amorphous Al2O3 with 7.2 OH per nm², C atom (bonded to 3 H and C; one of 8 alike) of intact adsorbed Hf(OiPr)4, coverage 0.45 per nm²; HSE06 ΔSCF on r²SCAN+rVV10 geometries (remark: not checked against measurements; one small patch, and a learned potential made the glass; the surface is metastable, as it has a lower form); core-level C 1s binding-energy shift (relative to C bonded to 3 H and C in gaseous Hf(OiPr)4) -0.72 eV
OH-terminated α-cristobalite SiO₂(101) bearing 4.9 single Si–OH groups per square nanometer, C atom (in C5H7CuO2; bonded to H and 2 C) of the adsorbed product of the step O-H* + Cu(acac)2 → O-Cu(acac)* + Hacac, adsorption density 0.61 nm⁻²; PBEsol ΔSCF on r²SCAN+rVV10 geometries (remark: not checked against measurements; the product may have lower forms); core-level C 1s binding-energy shift (relative to C bonded to 4 H in gaseous CH4) -0.57 eV
(1̄11)-oriented monoclinic HfO₂ after surface hydroxylation (2.3 × 10¹⁴ terminal and 2.3 × 10¹⁴ bridging OH groups/cm²), C atom (in C4H12GaN2; bonded to 3 H and N; one of 4 alike) of the adsorbed product of the step O-H* + Ga(NMe2)3 → O-Ga(NMe2)2* + HNMe2, adsorption density 0.76 nm⁻²; HSE06 ΔSCF on r²SCAN+rVV10 geometries (remark: not checked against measurements; the product may have lower forms); core-level C 1s binding-energy shift (relative to C bonded to 3 H and N in gaseous Ga(NMe2)3) -0.52 eV